Computed values

thermal ALD of Pt on Pt(111) from Pt(acac)2, then O3, then H2, doses: 10 Pa for 2 s then 100 Pa for 10 s then 100 Pa for 10 s, with 5 s purges, acac: acetylacetonate by a mean-field microkinetic model on optB88-vdW//rev-vdW-DF2 (worse than guessing on published processes) (remark: this model missed its lab check; the model has no sink for the precursor's carbon, so any that stays limits growth) → lowest temperature of the ALD window (scanned from 50 to 400 °C) 75 °C
Ni growth on Ni(111) by thermal ALD from the amidinate Ni(Me-amd)2 and then O$_{3}$, doses: 10 Pa for 2 s then 100 Pa for 10 s, with 5 s purges, Me-amd: N,N'-dimethylacetamidinate by a mean-field microkinetic model on optB88-vdW//rev-vdW-DF2 (worse than guessing on published processes) (remark: this model missed its lab check; the growth of metal is probably false, as such processes give oxides; the model has no sink for the precursor's carbon, so any that stays limits growth; saturation is unsure, as dense layers rebuild the surface) → lowest temperature of the ALD window (scanned from 50 to 400 °C) 175 °C